Computed values

We ran DFT (PBEsol) on In₃P₂N (I4̄m2, tetragonal) and found that its bulk modulus is 82 GPa.

When TiWRuC (P6̄m2, hexagonal) is calculated with DFT (PBEsol), the bulk modulus is 278 GPa.

We ran DFT (PBEsol) on TaWMo₂ (Fm3̄m, cubic) and found that its bulk modulus is 276 GPa.

When Ge₃Si (P4̄m2, tetragonal) (uniaxial strain ε = +1.5% along [001]) is calculated with DFT (PBEsol), the bulk modulus is 72 GPa.

We ran DFT (PBEsol) on barium aluminum tantalate (Fm3̄m, cubic) and found that its bulk modulus is 176 GPa.

When Cs₃NaCl₄ (Pm3̄m, cubic) is calculated with DFT (PBEsol), the bulk modulus is 16 GPa.

We ran DFT (PBEsol) on α-Zr (P63/mmc) and found that its bulk modulus is 99 GPa. When it is measured, the bulk modulus is 89.24 GPa (298 K).

We ran DFT (PBEsol) on Cd₃Se₂Te (P3̄m1, trigonal) and found that its bulk modulus is 66 GPa.

When α-lanthanum is calculated with r2SCAN meta-GGA, the bulk modulus is 23 GPa. In the lab, it shows a bulk modulus of 24.3 GPa (300 K).

When WVN2 (P-6m2) is calculated with MACE-MPA-0 (machine-learned potential), the bulk modulus is 336 GPa.

We ran DFT (PBEsol) on 2H-silicon carbide (P6₃mc, hexagonal) and found that its bulk modulus is 222 GPa. Measurements on SiC (β, F-43m) find a bulk modulus of 220 GPa.

When TaWMoRu (F-43m) is calculated with MACE-MPA-0 (machine-learned potential), the bulk modulus is 294 GPa.